Simulation summary

Crystal; System; Functional; Remark; Result
amorphous InGaZnO4; mean spectrum of 8 random O atoms, defect-free, quenched sample 7, 1 eV broadening, energy scale calibrated to ZnO's measured peak; r²SCAN with a full core hole; "such values missed their lab check; a learned potential made the glass"; "onset of the O K-edge absorption (where the cross-section reaches 0.25 Mb) 532.13 eV; centroid of the O K-edge absorption (over 528 to 548 eV) 538.67 eV; peak energy of the O K-edge absorption (the only peak) 535.5 eV"
amorphous phase of In-Ga-Zn-O with 2:1:2 cation stoichiometry; O atom (neighbours In at 2.07 Å (which has 5 O), In at 2.13 Å (5 O), In at 2.15 Å (5 O), Zn at 2.20 Å (4 O)), defect-free, quenched sample 3, 1 eV broadening, energy scale calibrated to ZnO's measured peak; r²SCAN with half a core hole; "such values missed their lab check; a learned potential made the glass"; "onset of the O K-edge absorption (where the cross-section reaches 0.25 Mb) 531.44 eV; centroid of the O K-edge absorption (over 528 to 548 eV) 538.47 eV; peak energy of the O K-edge absorption (1st of 3 peaks) 533.3 eV; peak energy of the O K-edge absorption (2nd of 3 peaks) 538.6 eV; peak energy of the O K-edge absorption (3rd of 3 peaks) 541.7 eV"